Calculated properties

Formula	Symmetry	Case	Theory	Remark	Result
WMoPt₄	-	(110) surface slab, about 8 Å thick, with Fe for the outermost Mo	r2SCAN	doubtful	work function φ 5.09 eV
RhCu₇	Fm3̄m, #225	neutral rhodium-on-copper antisite defect (next to 10 Cu and 2 Rh), 32-atom cell	r2SCAN+SOC	-	electronic density of states near the Fermi level (within about 0.4 eV) 0.475 states/eV per atom
Ba₂AuO₄	I4/mmm, #139	(0 0 1)-oriented surface, 6.4 Å film	HSE06	doubtful	work function φ 3.17 eV
lead dioxide	Pnma, #62	(1 0 0)-oriented surface, 16.3 Å film	r2SCAN	-	average nearest-neighbor distance ⟨d_NN⟩ 2.198 Å; separation of the film's two opposite outermost atomic planes 14.29 Å; shortest interatomic distance 2.164 Å
HfGeO4	P21212	-	PBEsol	-	computed widest DOS gap near the Fermi level E_F 3.095 eV; computed E_LUMO − E_HOMO 3.095 eV
Pd₅HgAs	P4/mmm, #123	neutral native mercury interstitial, 28-atom cell, from the pure elements	optB88-vdW	doubtful: it includes the strain energy of another functional's geometry	formation energy 2.37 eV
As₂S₂Se	-	substitutional zinc on the arsenic site (site 2 of 2) in a sheet, 1 in 8	PBEsol	-	net μ_spin per cell 1 μB; maximum local spin moment 0.197 μB
HgMg₂S₂Te	P3m1, #156	-	PET-OMat-S (machine-learned potential)	-	V/N 27.4 A^3/atom
PbCd₂Te₃	Cm, #8	neutral oxygen interstitial defect, 36-atom cell	HSE06	-	maximum atomic displacement in the host lattice 0.537 Å
Pb7S3Se4	C2/m	-	HSE06	-	V/N 28.2 A^3/atom
Ca2LuSbO6	R-3	(11-20) surface, 11.4 Å film	PBEsol+D3	-	IP 5.56 eV
Y₄Zr₄Bi₃Sb	Amm2, #38	-	PET-OMat-S (machine-learned potential)	-	V/N 26.4 A^3/atom